DFT results

Task: estimate the HSE result for Ag2WS4 (I-42m) (+3% [100] uniaxial strain, lateral dimensions fixed).
Answer: theoretical electronic band gap 2.0 eV

Task: estimate the r²SCAN+rVV10 result for BaMgO2 (P4/nmm).
Answer: formation energy per atom -2.9 eV atom⁻¹

Task: estimate the GGA-PBEsol result for CaLaS2 (R-3m) (on the lattice of CaYS2).
Answer: phonon-limited in-plane resistivity ρab at 300 K 18.35 micro-ohm cm, phonon-limited resistivity along the c axis at 300 K 21.31 micro-ohm cm, λ 0.298 and electron mean free path at 300 K 9.126 nm

Q: What does GGA-PBEsol give for BaIr2BP (I4mm)?
A: The bulk resistivity at room temperature is 29 micro-ohm cm.

Task: estimate the MACE-MPA-0 (machine-learned potential) result for Ba2Ag3Ga (Pmm2) (remark: without LO-TO splitting).
Answer: maximum zone-center phonon frequency (no LO-TO splitting) 141 cm-1

Q: What does HSE give for rhombohedral KNbO3 (under biaxial strain of -1% in the (0001) plane)?
A: The theoretical min. direct gap is 4.434 eV.

Q: What does GGA-PBEsol give for Fr2Au6SeS3 (Cm)?
A: The mean clamped-ion dielectric constant is 6.113 and the polarization-averaged long-wavelength refractive index is 2.473.

Task: estimate the WC result for LiTaOsGe (F-43m).
Answer: bulk modulus B0 200 GPa

Q: What does r²SCAN give for TlNaS (P4/nmm)?
A: The mean atomic volume is 25 Å³ per atom.

Q: What does r²SCAN give for In3BP4 (Amm2)?
A: The theoretical electronic band gap is 0.3 eV.

Q: What does PET-MAD-S 1.6 (machine-learned potential) give for TiV2Ru (F-43m)?
A: The polycrystalline longitudinal sound velocity is 5.582 km s⁻¹, the shear sound speed (polycrystalline) is 2.592 km s⁻¹ and the θD from elastic constants is 360.9 K.

Task: estimate the HSE result for Sr2Ca2Mg2AsP3 (Cm) (+0.75% shear strain between [001] and [010]) (remark: without LO-TO splitting).
Answer: maximum zone-center phonon frequency (no LO-TO splitting) 344 cm-1

Q: What does SevenNet-l3i5 (machine-learned potential) give for NaInGeO4 (I-4)?
A: The formation energy per atom is -1.6 eV atom⁻¹.

Q: What does r²SCAN give for HfPdAgAl (F-43m) (at 20 GPa)?
A: The mean atomic volume is 15 Å³ per atom.

Task: estimate the r²SCAN result for Ta3Pt (Pm-3n).
Answer: formation energy per atom -0.5 eV atom⁻¹

Task: estimate the r²SCAN result for LiAgPb2I6 (R3) (pressure: 6 GPa).
Answer: minimum optical phonon frequency ω_min at the Γ point (imaginary modes negative) 35.99 cm-1, mean clamped-ion dielectric constant 6.465 and polarization-averaged long-wavelength refractive index 2.543

Task: estimate the r²SCAN result for Sc2RhNi (P4/mmm) (remark: without LO-TO splitting).
Answer: maximum zone-center phonon frequency (no LO-TO splitting) 310 cm-1

Q: What does GGA-PBEsol give for GaAlB2N4 (Amm2) (-2.25% biaxial strain in the (001) plane) (remark: without LO-TO splitting)?
A: The maximum zone-center phonon frequency (no LO-TO splitting) is 970 cm-1.

Q: What does GGA-PBEsol give for Zr2RhGe (P21/m)?
A: The formation energy per atom is -0.8 eV atom⁻¹.

Task: estimate the GGA-PBEsol result for Al4N2PSb (Pm).
Answer: DOS near EF (about ±0.2 eV) 0.115 states/eV per atom, Hill-averaged shear modulus GH 46.83 GPa, Hill-averaged Young's modulus 122.7 GPa, Poisson's ratio (Voigt–Reuss–Hill average) 0.310, polycrystalline longitudinal sound velocity 6.761 km s⁻¹ and shear sound speed (polycrystalline) 3.548 km s⁻¹

Q: What does GGA-PBEsol give for Ba2OTe (P4/nmm) (+1.5% shear strain between [001] and [100])?
A: The minimum optical phonon frequency ω_min at the Γ point (imaginary modes negative) is 34.53 cm-1, the mean clamped-ion dielectric constant is 5.525 and the polarization-averaged long-wavelength refractive index is 2.351.

Task: estimate the DFT-LDA result for Hg8S6TeSe (Pm) (remark: doubtful: it includes the strain energy of another functional's geometry).
Answer: E_mix (ref. Hg4S3Se and Hg4S3Te, both Pmn21) 1.597 meV per atom

Q: What does mBEEF give for MoCdInF6 (P312)?
A: The effective mass of electrons is 0.74 m₀.

Task: estimate the r²SCAN result for BaFeRuO6 (P312).
Answer: maximum phonon frequency at Γ (simulation cell) 683.6 cm-1, largest local magnetic moment (spin contribution) 2.498 μB and E_mix (ref. BaRu2O6 and BaFe2O6, both P-31m) -3.600 meV per atom